Simulation summary

When VB2AsO8 (P-4) is calculated with DFT-r2SCAN, the net magnetic moment μ is 0.00 μB per atom.
When CaNd3Te4 (calcium neodymium telluride) (R-3m) is calculated with DFT-r2SCAN (remark: 4f moments left out), the net magnetic moment μ is 0.00 μB per atom.
When MgTi4O3 (magnesium titanium oxide) (R-3m) is calculated with DFT-r2SCAN, the net magnetic moment μ is 0.00 μB per atom.
We ran DFT-r2SCAN on anti-ThCr2Si2-type Gd2BiO2 and found that its net magnetic moment μ is 0.00 μB per atom.
We ran DFT-r2SCAN on NdAg2Ge2 (I4/mmm) (remark: 4f moments left out) and found that its net magnetic moment μ is 0.00 μB per atom.
We ran r2SCANh on strontium carbodiimide (Pnnm) and found that its net magnetic moment μ is 0.00 μB per atom.
When LuBiB15C11N15H26Te3 (P1) is calculated with r2SCAN+rVV10, the net magnetic moment μ is 0.00 μB per atom.
We ran DFT-HSE06 on PtGeS (Pca21) and found that its net magnetic moment μ is 0.00 μB per atom.
We ran r2SCAN+rVV10 on Sr5Bi2O2 (strontium bismuth oxide) (P4/mmm) and found that its net magnetic moment μ is 0.00 μB per atom.
When Bi2MgTe4 (R-3m) is calculated with vdW-DF-cx, the net magnetic moment μ is 0.00 μB per atom.
We ran DFT-r2SCAN on Tl6Ti2O6S (C2/m) and found that its net magnetic moment μ is 0.00 μB per atom.
When Lu2GeI2 (R-3m) is calculated with r2SCAN+D4, the net magnetic moment μ is 0.00 μB per atom.
When CaTa6O12 (calcium tantalum oxide) (Imm2) is calculated with DFT-r2SCAN, the net magnetic moment μ is 0.00 μB per atom.
We ran DFT-r2SCAN on MgGaF3 (magnesium gallium fluoride) (R3m) and found that its net magnetic moment μ is 0.00 μB per atom.
When Mg2BeN2 (magnesium beryllium nitride) (R-3m) is calculated with DFT-r2SCAN, the net magnetic moment μ is 0.00 μB per atom.
We ran DFT-PBEsol on intermetallic TbNiAl2 (Cmcm) (remark: 4f moments left out) and found that its net magnetic moment μ is 0.00 μB per atom. In the lab, it shows a saturation moment per atom of 1.75 μB (MgCuAl2 type, polycrystal, 2 K, in 90 kOe field, magnetization).